We ran PBEsol on the (010) surface of Au2O3 in Fdd2 (12.8 Å film) and found that its calculated band gap is 0.2 eV.
We ran PBE+D3(BJ) on tetragonal ordered InTe0.5Se0.5 in P4/mmm, tetragonal and found that its density of states within about 0.4 eV of the Fermi level is 0.392 states/eV per atom and its energy of mixing from InTe and InSe in the Fm-3m structure is 24.76 meV/atom.
We ran PBEsol on the (11-20) rhombohedral ordered ZnS0.5Te0.5 surface in R3m, rhombohedral (6.1 Å film) and found that its calculated band gap is 1.7 eV. In experiments on bulk ZnS0.5Te0.5 (alloy), the band gap is 2.36 eV.
We ran rVV10 on tetragonal SrRuO3 in I4/mcm, tetragonal and found that its density of states within about 0.4 eV of the Fermi level is 0.477 states/eV per atom, its spin polarisation near the Fermi level is -28.73 % and its largest spin moment on one atom is 1.285 μB. In experiments on SrRuO3 (perovskite, Pnma), the ordered moment is 1.4 μB (for Ru, neutron diffraction).
When trigonal Au5CuSn6 in P-3m1, trigonal is calculated with optB88-vdW (remark: doubtful: it includes the strain energy of another functional's geometry), the formation energy is -0.1 eV/atom.
We ran PBEsol on the (110) tetragonal ordered Sc0.5Al0.5N surface in P4/mmm, tetragonal (8.6 Å film) and found that its mean distance to the nearest neighbour is 2.065 Å, its distance between the film's outermost nuclei is 6.553 Å and its shortest distance between two atoms is 1.969 Å.
We ran RPBE on the (010) monoclinic ordered NiP0.5As0.5 surface in C2/m, monoclinic (3.5 Å film) and found that its work function is 4.6 eV.
We ran LDA on Li3PS4 in I-42m and found that its formation energy is -1.0 eV/atom.
When tetragonal SrFe2As2 in I4/mmm, tetragonal is calculated with PBE, the density of states within about 0.2 eV of the Fermi level is 0.577 states/eV per atom.
When neutral interstitial zirconium in tetragonal ZrO2 (24-atom cell, Zr-rich) is calculated with PBEsol, the formation energy is 2.6 eV.
We ran HSE06@PBE on tetragonal ordered HfGe0.5Si0.5O4 in I-4, tetragonal and found that its calculated widest gap near the Fermi level is 6.339 eV and its calculated gap between filled and empty levels is 6.339 eV.
When tetragonal Pb2TiSnO6 in I4mm, tetragonal is calculated with MACE-MPA-0 (machine-learned potential), the formation energy is -2.0 eV/atom.